Calculated properties

W(NtBu)2(NMe2)2 adsorbed on amorphous SiO2 with 4.1 OH per nm² (coverage 0.34 per nm², intact) was studied in r2SCAN+rVV10 (remark: one small patch, and a learned potential made the glass; the surface is metastable, as it has a lower form), where its q$_{ads}$ (Bader, net) equals 0.14 e and its adsorption-induced vacuum level shift equals -0.38 eV. Within rev-vdW-DF2, SiCl$_{2}$OH on Si-terminated Mo$_{3}$Si(110) is found to have a total net Bader charge summed over the adsorbate atoms of -0.44 e, an adsorption-induced work function change at a coverage of one adsorbate per 1.35 nm² of 0.13 eV and a highest harmonic wavenumber of the adsorbate of 3697 1/cm. SiN(C(CH$_{3}$)(NCH$_{3}$))(CH$_{3}$) at the Co/Si-terminated CoSi(100) surface was studied in rev-vdW-DF2, where its total net Bader charge summed over the adsorbate atoms equals -0.33 e, its adsorption-induced work function change at a coverage of one adsorbate per 1.17 nm² equals -1.00 eV and its highest harmonic wavenumber of the adsorbate equals 3064 1/cm. Within rev-vdW-DF2, star-C4 adsorbed on Mo(321) (star-C4: three bare carbon atoms around a fourth) is found to have a total net Bader charge summed over the adsorbate atoms of -2.44 e, an adsorption-induced work function change at a coverage of one adsorbate per 1.11 nm² of 0.23 eV and a highest harmonic wavenumber of the adsorbate of 1224 1/cm. adsorbed C atom on CO-precovered Ru(0001), CO precoverage 5.9 × 10¹⁴ cm⁻² (1.02 nm² cell) was studied in rev-vdW-DF2, where its total net Bader charge summed over the adsorbate atoms equals -0.60 e, its adsorption-induced work function shift Δφ equals 0.03 eV and its highest harmonic wavenumber of the adsorbate equals 579 1/cm. Rh(C$_{2}$H$_{4}$)(CO)$_{2}$(ads) on Rh(111) was studied in rev-vdW-DF2, where its total net Bader charge summed over the adsorbate atoms equals -0.33 e, its adsorption-induced work function change at a coverage of one adsorbate per 1.01 nm² equals -0.24 eV and its highest harmonic wavenumber of the adsorbate equals 3133 1/cm. Within rev-vdW-DF2, P(CH3)3 adsorbed on Al-terminated θ-CuAl2(001) precovered with 10.9 Al per nm² (1.46 nm² cell) is found to have a total net Bader charge summed over the adsorbate atoms of -0.06 e, an adsorption-induced work function shift Δφ of -1.02 eV and a highest harmonic wavenumber of the adsorbate of 3033 1/cm. Ti(CH3CH(CH3)O)(CH3C(CH3)O) adsorbed on Al-terminated γ-TiAl(110) was studied in rev-vdW-DF2, where its total net Bader charge summed over the adsorbate atoms equals -1.12 e, its adsorption-induced work function change at a coverage of one adsorbate per 1.37 nm² equals -0.79 eV and its highest harmonic wavenumber of the adsorbate equals 3017 1/cm. Within r2SCAN+rVV10, O$_{2}$ on GaN(0001) with the top Ga atoms 75% NH$_{2}$- and 25% NH$_{3}$-covered (coverage 0.95 per nm², intact) (remark: the slab has an unscreened polarization field) is found to have a q$_{ads}$ (Bader, net) of -0.01 e, an adsorption-induced vacuum level shift of -0.03 eV and an unsigned net spin moment of the adsorbate by Hirshfeld population analysis of 1.98 μB. Within r2SCAN+rVV10, GeH4 adsorbed on bare bixbyite Y2O3(111) (coverage 0.52 per nm², intact) is found to have a q$_{ads}$ (Bader, net) of 0.00 e and an adsorption-induced vacuum level shift of -0.20 eV. Within rev-vdW-DF2, CCC on tetragonal WSi$_{2}$(112) with Si termination (remark: the surface itself rearranges) is found to have a total net Bader charge summed over the adsorbate atoms of -2.46 e, an adsorption-induced work function change at a coverage of one adsorbate per 1.24 nm² of -0.06 eV and a highest harmonic wavenumber of the adsorbate of 1891 1/cm. Sc(C$_{2}$H$_{5}$)Cl$_{2}$ on the mixed aluminum/scandium-terminated Al$_{3}$Sc (111) surface was studied in rev-vdW-DF2, where its total net Bader charge summed over the adsorbate atoms equals -0.54 e, its adsorption-induced work function change at a coverage of one adsorbate per 1.16 nm² equals -0.10 eV and its highest harmonic wavenumber of the adsorbate equals 2996 1/cm.